Calculated properties

Task: estimate the r²SCAN result for a Zn atom (bonded to 4 O; 3.73 Å from the defect) at interstitial H (charge -1; as a hydroxyl; nearest metals Zn at 2.4 Å, Zn at 2.4 Å, Zn at 2.5 Å, In at 2.7 Å and Ga at 2.8 Å) in InGaZnO₄ in the amorphous phase (remark: not checked against measurements; a learned potential made the glass; metals trap two of the electrons, and in HSE06 such forms are almost never as stable as charge +1; includes a lasting rearrangement of the glass; without the cell's charged background, about 0.2 eV higher per unit of positive charge; with the core hole its sign may differ).
Answer: Zn 1s binding energy shift without final-state effects, relative to the Zn average in the defect-free film 0.13 eV and initial-state Zn 1s core-level binding energy shift relative to the same atom in the defect-free structure -0.02 eV